According to DFT (r2SCAN), Sn7Pd4Ca3 (C2/m) has a mean Bader charge (Ca) of 1.41 e, a mean Bader charge (Pd) of -0.98 e and a mean Bader charge (Sn) of -0.04 e.

According to DFT (r2SCAN), ZnMo2Ti3 (Cmmm) has a formation energy of -0.16 eV per atom.

According to DFT (r2SCAN), Ni4Ti3As4 (Pm) has a calculated band gap of 0.00 eV.

According to DFT (r2SCAN), Ga5Lu3O12 garnet has a field gradient Vzz (Lu) of 8.59 ×10²¹ V/m², a field gradient's asymmetry (Lu) of 0.75, a quadrupole coupling size (Lu) of 725 MHz, a highest NQR line (Lu) of 146 MHz, a field gradient Vzz (O) of 5.36 ×10²¹ V/m² and a field gradient's asymmetry (O) of 0.63.

At the DFT (r2SCAN) level, In9Pd2Mg3 (Immm) shows a width of hyperbolic range of 0.00 eV and a mean interband ε2 from 800 to 2500 nm of 64.

According to DFT (r2SCAN), Pd4BaP2 (Cmmm) has a colour CIELAB (L*) of 72, a colour CIELAB (a*) of 1, a colour CIELAB (b*) of -2 and a colour CIELAB (C*) of 2.

According to DFT (r2SCAN), OsHfP (P-62m) has a resistivity times mean free path along worst axis of 30.8 ×10⁻¹⁶ Ω m².

According to r²SCAN+rVV10, IrRhLa4Te2 (P2/m) (remark: metallic, and in good metals electrons carry most of the heat) has a bulk over shear modulus of 2.35, a longitudinal sound speed of 3.72 km/s, a transverse sound speed of 1.94 km/s, a mean sound speed of 2.17 km/s, a Debye temperature of 208 K and a minimum lattice thermal conductivity of 0.44 W/(m K).

According to DFT (r2SCAN), Er2B2O5Cl2 (Pbam) (remark: 4f levels left out) has an energy above hull of 6 meV/atom and a density of 4.34 g/cm³.

At the DFT (r2SCAN) level, Ir3MgY2Si4 (P-4m2) shows a shear modulus of 54.6 GPa, a Young's modulus of 147 GPa, a Poisson ratio of 0.34, a density of 8.60 g/cm³, a hydrostatic bulk modulus of 154 GPa and a universal anisotropy index of 0.27.

According to DFT (r2SCAN), HfRhGe (Pnma) has a colour CIELAB (L*) of 76, a colour CIELAB (a*) of 4, a colour CIELAB (b*) of 4 and a colour CIELAB (C*) of 6.

At the DFT (r2SCAN) level, RuUH5 (Immm) shows an interband ε2 (3 eV) of 6.0 and an interband ε2 (5 eV) of 7.5.